Calculated properties

* MgZn2O3 in Cmc21, orthorhombic, +1.5% shear, axes [010] and [100]: LDA+U mean electron effective mass 0.27 electron masses
* YIn2AlO6 in R3: DFT (PBEsol) density 6.233 g/cm³, mean distance to the nearest neighbour 2.004 Å, lattice constant a 5.415 Å, lattice constant c 13.90 Å, mean distance from the Y site to its 6 nearest neighbours 2.280 Å